Simulation summary

MnCo2CuC (#123)
functional: DFT (r2SCAN)
V/N: 11.0 Å³/atom

Sn2WO5 (C2/m)
functional: DFT (r2SCAN)
V/N: 16.7 Å³/atom

Lu2CoTcO6 (#11)
functional: r2SCAN+U
V/N: 11.3 Å³/atom

Mg(IO3)2 (P3)
functional: HSE06+D3
V/N: 13.8 Å³/atom